First-principles data

Within r²SCAN, an O atom (bonded to 1 In, 1 Ga and 1 Zn; 3.44 Å from the defect) at an O vacancy (charge 0; the missing O was bonded to 1 In and 2 Zn; nearest metals Zn at 1.6 Å, In at 1.6 Å, Zn at 1.9 Å, Ga at 3.4 Å and Ga at 3.6 Å) in a-InGaZnO (In:Ga:Zn = 1:2:1) (remark: not checked against measurements; a learned potential made the glass; with the core hole its sign may differ) is found to have an O 1s binding energy shift in the initial-state approximation, relative to the O mean in the pristine film of -0.60 eV and a ΔE_B(O 1s, initial state) with respect to the same site in the defect-free cell of 0.07 eV.

An O atom (bonded to 1 In and 3 Zn; 3.30 Å from the defect) at an O vacancy with one H 4.4 Å away (charge -1; as H on metal; the missing O was bonded to 3 In; the metals nearest to the vacant site are In at 1.5 Å, In at 2.2 Å, Ga at 2.5 Å, In at 2.7 Å and In at 3.5 Å) in a-InGaZnO (In:Ga:Zn = 3:1:2) was studied in r²SCAN (remark: not checked against measurements; a learned potential made the glass; it may ionize in a larger cell; metals trap two of the electrons, and in HSE06 such forms are almost never as stable as charge +1; includes a lasting rearrangement of the glass; without the cell's charged background, about 0.2 eV higher per unit of positive charge; with the core hole its sign may differ), where its O 1s binding energy shift in the initial-state approximation, relative to the O mean in the pristine film equals 0.30 eV and its ΔE_B(O 1s, initial state) with respect to the same site in the defect-free cell equals -0.06 eV.

An O atom (neighbours Zn at 1.98 Å (which has 4 O), Zn at 1.98 Å (4 O), In at 2.18 Å (6 O), In at 2.18 Å (6 O)) in amorphous indium-zinc oxide (1:5 In:Zn) (defect-free, quenched sample 3) was studied in r²SCAN (remark: not checked against measurements; a learned potential made the glass), where its O 1s binding energy shift in the initial-state approximation, relative to the O mean in the pristine film equals 0.09 eV.

An O atom (bonded to 3 Ga and 1 Zn; 3.48 Å from the defect) at interstitial H (charge +1; as a hydroxyl; nearest metals Ga at 2.5 Å, Ga at 2.6 Å, Ga at 2.7 Å, Zn at 2.9 Å and Ga at 2.9 Å) in amorphous gallium-zinc oxide (2:1 Ga:Zn) was studied in r²SCAN (remark: not checked against measurements; a learned potential made the glass; includes a lasting rearrangement of the glass; without the cell's charged background, about 0.2 eV higher per unit of positive charge; with the core hole its sign may differ), where its O 1s binding energy shift in the initial-state approximation, relative to the O mean in the pristine film equals 0.17 eV and its ΔE_B(O 1s, initial state) with respect to the same site in the defect-free cell equals -0.08 eV.

An O atom (bonded to 3 In and 1 Ga; 3.96 Å from the defect) at interstitial H (charge -1; as a hydroxyl; nearest metals In at 2.7 Å, Zn at 2.7 Å, Zn at 2.7 Å, Ga at 2.9 Å and Zn at 3.0 Å) in a-InGaZnO (In:Ga:Zn = 2:1:2) was studied in r²SCAN (remark: not checked against measurements; a learned potential made the glass; metals trap two of the electrons, and in HSE06 such forms are almost never as stable as charge +1; includes a lasting rearrangement of the glass; without the cell's charged background, about 0.2 eV higher per unit of positive charge; with the core hole its sign may differ), where its O 1s binding energy shift in the initial-state approximation, relative to the O mean in the pristine film equals -0.04 eV and its ΔE_B(O 1s, initial state) with respect to the same site in the defect-free cell equals -0.09 eV.

Within r²SCAN, an O atom (bonded to 4 In; 3.97 Å from the defect) at interstitial H (charge -1; as H on metal; nearest metals In at 1.9 Å, In at 2.0 Å, Zn at 2.7 Å, In at 3.2 Å and In at 3.4 Å) in amorphous indium-zinc oxide (5:1 In:Zn) (remark: not checked against measurements; a learned potential made the glass; usually not the lowest form at this charge; without the cell's charged background, about 0.2 eV higher per unit of positive charge; with the core hole its sign may differ) is found to have an O 1s binding energy shift in the initial-state approximation, relative to the O mean in the pristine film of 0.03 eV and a ΔE_B(O 1s, initial state) with respect to the same site in the defect-free cell of -0.15 eV.

Within r²SCAN, an O atom (bonded to 3 Ga; 1.97 Å from the defect) at an O vacancy holding two H (charge +2; as one H on metal and a hydroxyl; the missing O was bonded to 2 In and 2 Ga; nearest metals Ga at 1.9 Å, Ga at 2.4 Å, In at 2.5 Å, In at 3.0 Å and In at 3.4 Å) in a-InGaZnO (In:Ga:Zn = 2:3:1) (remark: not checked against measurements; a learned potential made the glass; without the cell's charged background, about 0.2 eV higher per unit of positive charge; with the core hole its sign may differ) is found to have an O 1s binding energy shift in the initial-state approximation, relative to the O mean in the pristine film of 0.89 eV and a ΔE_B(O 1s, initial state) with respect to the same site in the defect-free cell of 0.23 eV.

An O atom (bonded to 1 Ga and 2 Zn; 3.88 Å from the defect) at an O vacancy (charge +2; the missing O was bonded to 1 Ga and 2 Zn; nearest metals Zn at 1.8 Å, Ga at 2.4 Å, Zn at 2.5 Å, Zn at 2.7 Å and Ga at 2.8 Å) in amorphous In-Ga-Zn oxide (In:Ga:Zn = 1:3:6) was studied in r²SCAN (remark: not checked against measurements; a learned potential made the glass; includes a lasting rearrangement of the glass; without the cell's charged background, about 0.2 eV higher per unit of positive charge; with the core hole its sign may differ), where its O 1s binding energy shift in the initial-state approximation, relative to the O mean in the pristine film equals -0.13 eV and its ΔE_B(O 1s, initial state) with respect to the same site in the defect-free cell equals 0.03 eV.

Within r²SCAN, an O atom (bonded to 4 Zn; 3.49 Å from the defect) at interstitial H (charge -1; as a hydroxyl; nearest metals Zn at 2.5 Å, Zn at 2.6 Å, Zn at 2.7 Å, Zn at 2.7 Å and In at 2.9 Å) in amorphous indium-zinc oxide (1:3 In:Zn) (remark: not checked against measurements; a learned potential made the glass; it may ionize in a larger cell; metals trap two of the electrons, and in HSE06 such forms are almost never as stable as charge +1; includes a lasting rearrangement of the glass; without the cell's charged background, about 0.2 eV higher per unit of positive charge; with the core hole its sign may differ) is found to have an O 1s binding energy shift in the initial-state approximation, relative to the O mean in the pristine film of -0.01 eV and a ΔE_B(O 1s, initial state) with respect to the same site in the defect-free cell of -0.22 eV.

An O atom (bonded to 1 Ga and 3 Zn; 3.66 Å from the defect) at interstitial H (charge +1; as a hydroxyl; nearest metals Ga at 2.5 Å, In at 2.6 Å, In at 2.7 Å, Ga at 2.9 Å and Zn at 3.0 Å) in a-InGaZnO (In:Ga:Zn = 1:1:2) was studied in r²SCAN (remark: not checked against measurements; a learned potential made the glass; without the cell's charged background, about 0.2 eV higher per unit of positive charge; with the core hole its sign may differ), where its O 1s binding energy shift in the initial-state approximation, relative to the O mean in the pristine film equals 0.15 eV and its ΔE_B(O 1s, initial state) with respect to the same site in the defect-free cell equals 0.37 eV.

An O atom (bonded to 2 In and 2 Zn; 2.85 Å from the defect) at interstitial H (charge -1; as H on metal; nearest metals In at 1.8 Å, Ga at 2.2 Å, Zn at 2.6 Å, Zn at 2.7 Å and Ga at 2.9 Å) in a-InGaZnO (In:Ga:Zn = 5:1:6) was studied in r²SCAN (remark: not checked against measurements; a learned potential made the glass; usually not the lowest form at this charge; without the cell's charged background, about 0.2 eV higher per unit of positive charge; with the core hole its sign may differ), where its O 1s binding energy shift in the initial-state approximation, relative to the O mean in the pristine film equals 0.20 eV and its ΔE_B(O 1s, initial state) with respect to the same site in the defect-free cell equals -0.02 eV.

Within r²SCAN, an O atom (bonded to 1 In and 3 Ga; 3.20 Å from the defect) at an O vacancy (charge +2; the missing O was bonded to 3 Ga; nearest metals Ga at 1.6 Å, Ga at 2.3 Å, Ga at 3.0 Å, Ga at 3.2 Å and Ga at 3.3 Å) in a-InGaZnO (In:Ga:Zn = 1:4:1) (remark: not checked against measurements; a learned potential made the glass; includes a lasting rearrangement of the glass; without the cell's charged background, about 0.2 eV higher per unit of positive charge; with the core hole its sign may differ) is found to have an O 1s binding energy shift in the initial-state approximation, relative to the O mean in the pristine film of 0.25 eV and a ΔE_B(O 1s, initial state) with respect to the same site in the defect-free cell of 0.02 eV.

Within r²SCAN, an O atom (bonded to 3 Ga; 3.76 Å from the defect) at interstitial H (charge +1; as a hydroxyl; nearest metals Ga at 2.5 Å, Ga at 2.6 Å, In at 2.7 Å, Ga at 3.2 Å and Ga at 3.4 Å) in amorphous indium-gallium oxide (1:5 In:Ga) (remark: not checked against measurements; a learned potential made the glass; includes a lasting rearrangement of the glass; without the cell's charged background, about 0.2 eV higher per unit of positive charge; with the core hole its sign may differ) is found to have an O 1s binding energy shift in the initial-state approximation, relative to the O mean in the pristine film of 0.57 eV and a ΔE_B(O 1s, initial state) with respect to the same site in the defect-free cell of -0.02 eV.

Within r²SCAN, an O atom (bonded to 3 Ga; 3.33 Å from the defect) at an O vacancy holding one H (charge +1; as H on metal; the missing O was bonded to 1 Ga and 3 Zn; nearest metals Zn at 1.8 Å, Zn at 1.9 Å, Zn at 2.8 Å, Ga at 3.0 Å and Zn at 3.2 Å) in amorphous gallium-zinc oxide (1:2 Ga:Zn) (remark: not checked against measurements; a learned potential made the glass; includes a lasting rearrangement of the glass; without the cell's charged background, about 0.2 eV higher per unit of positive charge; with the core hole its sign may differ) is found to have an O 1s binding energy shift in the initial-state approximation, relative to the O mean in the pristine film of 1.00 eV and a ΔE_B(O 1s, initial state) with respect to the same site in the defect-free cell of 0.09 eV.

Within r²SCAN, an O atom (neighbours Zn at 1.95 Å (which has 4 O), Zn at 2.00 Å (5 O), In at 2.20 Å (6 O), In at 2.35 Å (6 O)) in amorphous indium-zinc oxide (1:1 In:Zn) (defect-free, quenched sample 6) (remark: not checked against measurements; a learned potential made the glass) is found to have an O 1s binding energy shift in the initial-state approximation, relative to the O mean in the pristine film of -0.21 eV.

An O atom (bonded to 1 Ga and 3 Zn; 2.81 Å from the defect) at an O vacancy with one H 4.0 Å away (charge -1; as H on metal; the missing O was bonded to 2 Ga and 2 Zn; the metals nearest to the vacant site are Ga at 1.3 Å, Zn at 1.8 Å, Zn at 2.1 Å, Zn at 3.2 Å and Zn at 3.4 Å) in amorphous gallium-zinc oxide (1:1 Ga:Zn) was studied in r²SCAN (remark: not checked against measurements; a learned potential made the glass; metals trap two of the electrons; without the cell's charged background, about 0.2 eV higher per unit of positive charge; with the core hole its sign may differ), where its O 1s binding energy shift in the initial-state approximation, relative to the O mean in the pristine film equals 0.34 eV and its ΔE_B(O 1s, initial state) with respect to the same site in the defect-free cell equals 0.06 eV.

Within r²SCAN, an O atom (bonded to 2 In and 2 Ga; to 1 In and 2 Ga without the defect; 3.10 Å from the defect) at interstitial H (charge -1; as a hydroxyl; nearest metals In at 2.1 Å, In at 2.4 Å, In at 2.4 Å, In at 2.7 Å and In at 2.8 Å) in amorphous indium-gallium oxide (2:1 In:Ga) (remark: not checked against measurements; a learned potential made the glass; the structure isn't a minimum in HSE06; it may ionize in a larger cell; metals trap two of the electrons, and in HSE06 such forms are almost never as stable as charge +1; without the cell's charged background, about 0.2 eV higher per unit of positive charge; with the core hole its sign may differ) is found to have an O 1s binding energy shift in the initial-state approximation, relative to the O mean in the pristine film of -0.10 eV and a ΔE_B(O 1s, initial state) with respect to the same site in the defect-free cell of -0.02 eV.

Within r²SCAN, an O atom (bonded to 2 In and 1 Zn; 3.09 Å from the defect) at interstitial H (charge -1; as H on metal; nearest metals Zn at 1.7 Å, In at 2.0 Å, Zn at 2.7 Å, In at 2.8 Å and Zn at 2.9 Å) in amorphous indium-zinc oxide (1:2 In:Zn) (remark: not checked against measurements; a learned potential made the glass; usually not the lowest form at this charge; includes a lasting rearrangement of the glass; without the cell's charged background, about 0.2 eV higher per unit of positive charge; with the core hole its sign may differ) is found to have an O 1s binding energy shift in the initial-state approximation, relative to the O mean in the pristine film of -0.24 eV and a ΔE_B(O 1s, initial state) with respect to the same site in the defect-free cell of 0.17 eV.

Within r²SCAN, an O atom (bonded to 3 Ga; 3.28 Å from the defect) at an O vacancy (charge +2; the missing O was bonded to 3 Ga; nearest metals Ga at 2.2 Å, Ga at 2.4 Å, Ga at 2.5 Å, Ga at 2.5 Å and Ga at 2.8 Å) in amorphous gallium-zinc oxide (5:1 Ga:Zn) (remark: not checked against measurements; a learned potential made the glass; includes a lasting rearrangement of the glass; without the cell's charged background, about 0.2 eV higher per unit of positive charge; with the core hole its sign may differ) is found to have an O 1s binding energy shift in the initial-state approximation, relative to the O mean in the pristine film of 0.55 eV and a ΔE_B(O 1s, initial state) with respect to the same site in the defect-free cell of -0.19 eV.

Within r²SCAN, an O atom (bonded to 1 In and 2 Ga; 3.32 Å from the defect) at interstitial H (charge -1; as a hydroxyl; nearest metals In at 2.4 Å, Ga at 2.4 Å, Ga at 2.5 Å, Ga at 2.8 Å and Ga at 3.1 Å) in amorphous In-Ga oxide (In:Ga = 1:1) (remark: not checked against measurements; a learned potential made the glass; it may ionize in a larger cell; metals trap two of the electrons, and in HSE06 such forms are almost never as stable as charge +1; without the cell's charged background, about 0.2 eV higher per unit of positive charge; with the core hole its sign may differ) is found to have an O 1s binding energy shift in the initial-state approximation, relative to the O mean in the pristine film of -0.11 eV and a ΔE_B(O 1s, initial state) with respect to the same site in the defect-free cell of -0.58 eV.

Within r²SCAN, an O atom (bonded to 4 In; 3.31 Å from the defect) at an O vacancy with one H 2.1 Å away (charge -1; as H on metal; the missing O was bonded to 3 In; the metals nearest to the vacant site are In at 1.6 Å, In at 1.8 Å, In at 2.1 Å, In at 3.6 Å and In at 3.8 Å) in amorphous In2O3 (a-In2O3) (remark: not checked against measurements; a learned potential made the glass; it may ionize in a larger cell; metals trap two of the electrons, and in HSE06 such forms are almost never as stable as charge +1; without the cell's charged background, about 0.2 eV higher per unit of positive charge; with the core hole its sign may differ) is found to have an O 1s binding energy shift in the initial-state approximation, relative to the O mean in the pristine film of -0.15 eV and a ΔE_B(O 1s, initial state) with respect to the same site in the defect-free cell of -0.25 eV.

Within r²SCAN, an O atom (bonded to 1 In, 1 Ga and 1 Zn; 3.32 Å from the defect) at an O vacancy with one H 3.4 Å away (charge -1; as H on metal; the missing O was bonded to 2 In, 1 Ga and 1 Zn; the metals nearest to the vacant site are In at 1.9 Å, In at 1.9 Å, In at 2.5 Å, Zn at 2.5 Å and Ga at 3.3 Å) in a-InGaZnO (In:Ga:Zn = 3:1:1) (remark: not checked against measurements; a learned potential made the glass; metals trap two of the electrons, and in HSE06 such forms are almost never as stable as charge +1; without the cell's charged background, about 0.2 eV higher per unit of positive charge; with the core hole its sign may differ) is found to have an O 1s binding energy shift in the initial-state approximation, relative to the O mean in the pristine film of 0.15 eV and a ΔE_B(O 1s, initial state) with respect to the same site in the defect-free cell of -0.17 eV.

An O atom (bonded to 1 In, 1 Ga and 1 Zn; to 2 In and 1 Ga without the defect; 1.65 Å from the defect) at an O vacancy (charge +2; the missing O was bonded to 2 In and 2 Zn; nearest metals Zn at 2.1 Å, In at 2.2 Å, In at 2.3 Å, Zn at 2.5 Å and Ga at 2.7 Å) in a-InGaZnO4 obtained at a quenching rate of 3 K ps⁻¹ was studied in r²SCAN (remark: not checked against measurements; a learned potential made the glass; includes a lasting rearrangement of the glass; without the cell's charged background, about 0.2 eV higher per unit of positive charge; with the core hole its sign may differ), where its O 1s binding energy shift in the initial-state approximation, relative to the O mean in the pristine film equals 0.06 eV and its ΔE_B(O 1s, initial state) with respect to the same site in the defect-free cell equals 0.45 eV.

An O atom (bonded to 1 In and 2 Ga; 3.94 Å from the defect) at an O vacancy with two H 2.1 and 4.1 Å away (charge +2; as one H on metal and a hydroxyl; the missing O was bonded to 1 In and 2 Ga; the metals nearest to the vacant site are Ga at 2.4 Å, In at 2.5 Å, Ga at 2.6 Å, In at 3.2 Å and In at 3.3 Å) in a-InGaZnO (In:Ga:Zn = 3:2:1) was studied in r²SCAN (remark: not checked against measurements; a learned potential made the glass; without the cell's charged background, about 0.2 eV higher per unit of positive charge; with the core hole its sign may differ), where its O 1s binding energy shift in the initial-state approximation, relative to the O mean in the pristine film equals 0.23 eV and its ΔE_B(O 1s, initial state) with respect to the same site in the defect-free cell equals 0.14 eV.

Within r²SCAN, an O atom (bonded to 2 In and 2 Zn; 2.61 Å from the defect) at interstitial H (charge -1; as H on metal; nearest metals In at 1.8 Å, In at 2.1 Å, In at 2.4 Å, Zn at 3.0 Å and Zn at 3.1 Å) in amorphous indium-zinc oxide (2:1 In:Zn) (remark: not checked against measurements; a learned potential made the glass; usually not the lowest form at this charge; without the cell's charged background, about 0.2 eV higher per unit of positive charge; with the core hole its sign may differ) is found to have an O 1s binding energy shift in the initial-state approximation, relative to the O mean in the pristine film of 0.00 eV and a ΔE_B(O 1s, initial state) with respect to the same site in the defect-free cell of -0.17 eV.

An O atom (bonded to 1 In and 2 Ga; 3.38 Å from the defect) at interstitial H (charge -1; as H on metal; nearest metals In at 1.8 Å, In at 1.9 Å, Ga at 2.6 Å, Ga at 3.0 Å and Ga at 3.1 Å) in amorphous indium-gallium oxide (1:2 In:Ga) was studied in r²SCAN (remark: not checked against measurements; a learned potential made the glass; usually not the lowest form at this charge; includes a lasting rearrangement of the glass; without the cell's charged background, about 0.2 eV higher per unit of positive charge; with the core hole its sign may differ), where its O 1s binding energy shift in the initial-state approximation, relative to the O mean in the pristine film equals 0.46 eV and its ΔE_B(O 1s, initial state) with respect to the same site in the defect-free cell equals -0.19 eV.

An O atom (bonded to 4 Zn; 3.35 Å from the defect) at interstitial H (charge +1; as a hydroxyl; nearest metals Zn at 2.4 Å, Zn at 2.4 Å, Zn at 2.5 Å, Zn at 2.7 Å and In at 2.7 Å) in a-InGaZnO (In:Ga:Zn = 1:1:4) was studied in r²SCAN (remark: not checked against measurements; a learned potential made the glass; without the cell's charged background, about 0.2 eV higher per unit of positive charge; with the core hole its sign may differ), where its O 1s binding energy shift in the initial-state approximation, relative to the O mean in the pristine film equals -0.13 eV and its ΔE_B(O 1s, initial state) with respect to the same site in the defect-free cell equals -0.33 eV.

An O atom (bonded to 4 In; 3.87 Å from the defect) at an O vacancy (charge 0; the missing O was bonded to 4 In; nearest metals In at 1.6 Å, In at 1.9 Å, In at 2.0 Å, In at 2.7 Å and In at 3.6 Å) in a-InGaZnO (In:Ga:Zn = 4:1:1) was studied in r²SCAN (remark: not checked against measurements; a learned potential made the glass; with the core hole its sign may differ), where its O 1s binding energy shift in the initial-state approximation, relative to the O mean in the pristine film equals 0.10 eV and its ΔE_B(O 1s, initial state) with respect to the same site in the defect-free cell equals 0.00 eV.

An O atom (bonded to 4 Zn; 3.35 Å from the defect) at an O vacancy (charge +2; the missing O was bonded to 1 Ga and 2 Zn; nearest metals Ga at 1.8 Å, Zn at 2.1 Å, Zn at 2.5 Å, Zn at 3.2 Å and Zn at 3.6 Å) in amorphous gallium-zinc oxide (1:5 Ga:Zn) was studied in r²SCAN (remark: not checked against measurements; a learned potential made the glass; without the cell's charged background, about 0.2 eV higher per unit of positive charge; with the core hole its sign may differ), where its O 1s binding energy shift in the initial-state approximation, relative to the O mean in the pristine film equals -0.05 eV and its ΔE_B(O 1s, initial state) with respect to the same site in the defect-free cell equals 0.18 eV.

An O atom (bonded to 4 In and 1 Zn; 3.16 Å from the defect) at an O vacancy holding two H (charge +2; as one H on metal and a hydroxyl; the missing O was bonded to 2 In and 2 Zn; nearest metals In at 1.9 Å, Zn at 2.1 Å, Zn at 2.2 Å, In at 2.6 Å and Zn at 3.7 Å) in a-InGaZnO (In:Ga:Zn = 5:1:3) was studied in r²SCAN (remark: not checked against measurements; a learned potential made the glass; without the cell's charged background, about 0.2 eV higher per unit of positive charge; with the core hole its sign may differ), where its O 1s binding energy shift in the initial-state approximation, relative to the O mean in the pristine film equals 0.49 eV and its ΔE_B(O 1s, initial state) with respect to the same site in the defect-free cell equals 0.13 eV.

An O atom (bonded to 4 In and 1 Zn; 3.94 Å from the defect) at interstitial H (charge -1; as a hydroxyl; nearest metals In at 2.4 Å, In at 2.7 Å, In at 2.8 Å, Ga at 2.9 Å and In at 3.4 Å) in a-InGaZnO (In:Ga:Zn = 10:1:1) was studied in r²SCAN (remark: not checked against measurements; a learned potential made the glass; the structure isn't a minimum in HSE06; it may ionize in a larger cell; metals trap two of the electrons, and in HSE06 such forms are almost never as stable as charge +1; includes a lasting rearrangement of the glass; without the cell's charged background, about 0.2 eV higher per unit of positive charge; with the core hole its sign may differ), where its O 1s binding energy shift in the initial-state approximation, relative to the O mean in the pristine film equals 0.40 eV and its ΔE_B(O 1s, initial state) with respect to the same site in the defect-free cell equals 0.22 eV.